Simulation summary

monoclinic Ga₂O₃, Fe-Li pair (Fe_{Ga}–Li_{Ga})
functional: r2SCAN
(2+/+) CTL above the VBM: -0.07 eV
(+/0) CTL above the VBM: 0.29 eV
acceptor ionization energy (0/−): 0.99 eV
(−/2−) CTL above the VBM: 1.58 eV

alpha-Al2O3 in R-3c, Ge on Al's site next to N on O's site
functional: r2SCAN
(2+/+) CTL above the VBM: -0.19 eV
(+/0) CTL above the VBM: 1.26 eV
(0/2−) CTL above the VBM: 5.65 eV

monoclinic LaSb₃Te₆ in P2₁/m, N dopant on a Te site, site 2e at 0.6 0.25 0.92
functional: HSE06
acceptor ionization energy (0/−): 0.00 eV
(0/−) CTL below the CBM: 0.83 eV

Mg5SeS4 in I4/mmm, Gd on Mg's site, site 4e at 0 0 0.4
functional: HSE06
remark: further charges may be stable; 4f levels left out
(+/0) CTL above the VBM: 3.49 eV
donor ionization energy (+/0): 0.02 eV

rock-salt SrS in Fm-3m, interstitial S
functional: HSE06
(2+/+) CTL above the VBM: 0.12 eV
(2+/+) CTL below the CBM: 3.33 eV
(+/0) CTL above the VBM: 0.24 eV
donor ionization energy (+/0): 3.21 eV
(0/2−) CTL above the VBM: 3.37 eV
(0/2−) CTL below the CBM: 0.08 eV

tetragonal ZrSiO₄ in I4₁/amd, La-N pair (La_{Zr}–N_{O})
functional: PBE0
remark: La_Zr–N_O(+4) may not be converged; La_Zr–N_O(+3) may not be converged; the host may rearrange around La_Zr–N_O(+3); the host may rearrange around La_Zr–N_O(+4)
(4+/3+) CTL above the VBM: 1.20 eV

cubic MgO in Fm-3m, Al-Ga pair (Al_{Mg}–Ga_{Mg})
functional: PBE0
(2+/0) CTL above the VBM: 5.68 eV

orthorhombic Ag₂GeTeS₂ in Imm2, N dopant on a Te site
functional: r2SCAN+rVV10 with HSE06 band edges
acceptor ionization energy (0/−): 0.04 eV
(0/−) CTL below the CBM: 0.95 eV

trigonal BaSr₂MgSi₂O₈ in P-3m1, O vacancy, site 6i at 0.18 0.82 0.68
functional: HSE06
remark: further charges may be stable
(2+/0) CTL above the VBM: 3.44 eV
(2+/0) CTL below the CBM: 3.22 eV
(0/2−) CTL above the VBM: 6.30 eV
(0/2−) CTL below the CBM: 0.36 eV

beta-Si3N4 in P63/m, B on Si's site next to O on N's site
functional: HSE06
(0/2−) CTL above the VBM: 5.09 eV
(0/2−) CTL below the CBM: 0.69 eV

triclinic BaAl₂(P₂O₇)₂ in P-1, Cl dopant on an O site, site 2i at 0.07 0.68 0.26
functional: DD-RSH-CAM
remark: further charges may be stable
(+/−) CTL above the VBM: 6.16 eV
(+/−) CTL below the CBM: 4.12 eV

pseudobrookite-type MgTi₂O₅, Mg vacancy
functional: HSE06
(3+/2+) CTL above the VBM: 1.05 eV
(3+/2+) CTL below the CBM: 3.43 eV

CuPt-type InGaP₂, Mg dopant on a Ga site
functional: HSE06
acceptor ionization energy (0/−): 0.04 eV
(0/−) CTL below the CBM: 1.45 eV

orthorhombic Y₂TiO₅ in Pnma, F dopant on an O site, site 4c at 0.49 0.25 0.11
functional: HSE06
remark: further charges may be stable
(+/0) CTL above the VBM: 4.44 eV
donor ionization energy (+/0): 0.74 eV

tetragonal CuAl₃As₂Se₂ in P-4m2, H at an interstitial site
functional: HSE06
(+/−) CTL above the VBM: 0.85 eV
(+/−) CTL below the CBM: 1.18 eV

NaBa3TaO6 in R-3c, Na vacancy
functional: r2SCAN with HSE06 band edges
remark: further charges may be stable
acceptor ionization energy (0/−): 0.94 eV
(0/−) CTL below the CBM: 3.98 eV